First-principles data

Compound & Case & Method & Remark & ΔE vs. Pca2_1 [meV per formula unit] \\
\hline
t-phase HfO2 (space group P42/nmc) with 9.38 cation% Y and 9.38 cation% V & zero external stress, random alloy modelled by one Hf26Y3V3O64 SQS & r²SCAN & the same calculation in r2SCAN+rVV10 missed its lab check & -14.5 \\